Simulation summary

r2SCAN+U predicts that SrW4O12 in Im-3m has a highest ν_NQR(O) of 0.627 MHz. r2SCAN meta-GGA gives cubic Co4Fe3Mn in Im-3m a highest ν_NQR(Co) of 3.09 MHz. r2SCAN meta-GGA predicts that tetragonal ScYSb in P4/nmm has a highest ν_NQR(Sb) of 12.0 MHz. r2SCAN+rVV10 predicts that cubic CuRb2SbCl6 in Fm-3m has a highest ν_NQR(Cl) of 13.4 MHz. r2SCAN meta-GGA gives cubic IrLaRa2O6 in Fm-3m a highest ν_NQR(O) of 1.16 MHz. r2SCAN+rVV10 predicts that cubic MgPbCs2I6 in Fm-3m has a highest ν_NQR(I) of 154 MHz. r2SCAN+rVV10 predicts that elpasolite CLYB has a highest ν_NQR(Br) of 37.4 MHz. r2SCAN+U gives cubic Mn4Cu3LaO12 in Im-3 a highest ν_NQR(O) of 1.44 MHz. r2SCAN+rVV10 predicts that cubic ZnCdCs2Cl6 in Fm-3m has a highest ν_NQR(Cl) of 13.6 MHz. r2SCAN meta-GGA gives cubic Zn6RhNiSr2 in Fm-3m a highest ν_NQR(Zn) of 10.7 MHz. r2SCAN+rVV10 predicts that cubic InLaFr2Cl6 in Fm-3m has a highest ν_NQR(Cl) of 1.94 MHz. r2SCAN+rVV10 predicts that cubic RbFr2AsCl6 in Fm-3m has a highest ν_NQR(Cl) of 12.0 MHz. r2SCAN+rVV10 predicts that tetragonal ThK2Br2Cl4 in I4/mmm has a highest ν_NQR(Cl) of 0.711 MHz. r2SCAN meta-GGA gives NaBiCrMoO8 in I-4 a highest ν_NQR(Mo) of 0.634 MHz. r2SCAN+rVV10 predicts that Fr2TlAlCl6 in Fm-3m has a highest ν_NQR(Cl) of 11.1 MHz. r2SCAN+U+rVV10 predicts that trigonal TlGeVI6 in P312 has a highest ν_NQR(I) of 169 MHz.